At the MACE-MPA-0+D3(BJ) (machine-learned potential) level, a neutral Se vacancy in orthorhombic silicon diselenide (biaxially strained by +1.5% in the (100) plane, supercell of 36 atoms, selenium-rich) shows a formation energy E_f of 2.59 eV. According to PBEsol, a neutral C vacancy (next to 3 Hf and 1 Si) in HfSiC2 [R3m] (relative to the pure elements, supercell of 28 atoms) (remark: doubtful: it includes the strain energy of another functional's geometry) has a formation energy E_f of 1.18 eV. According to PBEsol, a neutral Hf vacancy in HZO (HfZrO4) [P-4m2] (relative to the pure elements, supercell of 24 atoms) (remark: doubtful: it includes the strain energy of another functional's geometry) has a formation energy E_f of 16.66 eV. According to WC, a neutral Nb vacancy in Li2TaNbO6 [R3] (relative to the pure elements, supercell of 40 atoms) (remark: doubtful: it includes the strain energy of another functional's geometry) has a formation energy E_f of 17.52 eV. According to PBE+D3(BJ), a neutral P vacancy (site 2 of 2) in In4P2AsSb [R3m] (32-atom cell, from the pure elements) (remark: doubtful: it includes the strain energy of another functional's geometry) has a formation energy E_f of 2.13 eV. At the PBEsol level, a neutral Nb interstitial in Nb [Im-3m] (32-atom cell, from the pure elements) shows a formation energy E_f of 5.20 eV. According to PBE, a neutral Hf vacancy in HfMoCN [P3m1] (relative to the pure elements, supercell of 36 atoms) (remark: doubtful: it includes the strain energy of another functional's geometry) has a formation energy E_f of 2.55 eV. According to PBE, a neutral O interstitial in α-cristobalite SiO2 [P41212] (24-atom cell, O-rich) (remark: doubtful: it includes the strain energy of another functional's geometry) has a formation energy E_f of 1.96 eV. According to MACE-MPA-0 (machine-learned potential), a neutral Si vacancy (next to 5 Si, 3 Ta and 2 W) in TaW2Si6 [C2/m] (relative to the pure elements, supercell of 27 atoms) has a formation energy E_f of 2.03 eV. According to PET-OMat-S (machine-learned potential), a neutral Na vacancy (site 2 of 2) in NaAgCl2 [P2/m] (relative to the pure elements, supercell of 24 atoms) has a formation energy E_f of 3.44 eV. At the LDA level, a neutral S vacancy (site 4 of 4) in MgZn4S4Se [Cm] (relative to the pure elements, supercell of 30 atoms) (remark: doubtful: it includes the strain energy of another functional's geometry) shows a formation energy E_f of 4.39 eV. At the rSCAN level, a neutral Zr vacancy in ZrMoS4 [Pmma] (relative to the pure elements, supercell of 24 atoms) (remark: doubtful: it includes the strain energy of another functional's geometry) shows a formation energy E_f of 6.79 eV. At the PBE level, a neutral Ag vacancy in CaAg2P2 [I4/mmm] (relative to the pure elements, supercell of 25 atoms) shows a formation energy E_f of -0.33 eV. According to SevenNet-l3i5 (machine-learned potential), a neutral O vacancy (3-fold site) in monoclinic ZrO2 [P21/c] (24-atom cell, O-rich) has a formation energy E_f of 6.36 eV. According to PBEsol, a neutral N vacancy (next to 1 Al and 3 Sc) in ScAl2N3 [P3m1] (relative to the pure elements, supercell of 24 atoms) has a formation energy E_f of 4.42 eV. According to PBE, a neutral Sn vacancy (site 1 of 2) in Ag5CuSn2 [Pmm2] (relative to the pure elements, supercell of 32 atoms) has a formation energy E_f of 1.11 eV. According to rVV10, neutral interstitial W in WMoTe4 [P-6m2] (relative to the pure elements, supercell of 24 atoms) has a formation energy E_f of 3.23 eV. At the MACE-MPA-0 (machine-learned potential) level, a neutral Sn vacancy in YAuSn [P63mc] (relative to the pure elements, supercell of 36 atoms) shows a formation energy E_f of 2.20 eV. At the PBE level, a neutral As-on-Ga antisite in CuPt-ordered GaAlAs2 [R3m] (28-atom cell, from the pure elements) shows a formation energy E_f of 1.89 eV. At the WC level, neutral antisite Ge on the Si sublattice in SnGeSi2O8 [C2/m] (relative to the pure elements, supercell of 36 atoms) (remark: doubtful: it includes the strain energy of another functional's geometry) shows a formation energy E_f of 3.37 eV. At the PBEsol level, a neutral Te vacancy (site 2 of 2) in a sheet of MoSeTe (36-atom cell, from the pure elements) shows a formation energy E_f of 1.92 eV. According to PBE, a neutral Na vacancy (site 2 of 3) in Na3GdBr6 [R3] (relative to the pure elements, supercell of 30 atoms) has a formation energy E_f of 4.23 eV. At the LDA level, a neutral Se vacancy (site 1 of 2) in Pt3S2Se4 [C2/m] (27-atom cell, from the pure elements) (remark: doubtful: it includes the strain energy of another functional's geometry) shows a formation energy E_f of 2.30 eV. According to PBE, a neutral H interstitial in Sn2GeSi [P3m1] (under -0.75% of biaxial strain in the (0001) plane, 36-atom cell, from the pure elements) (remark: doubtful) has a formation energy E_f of 1.07 eV.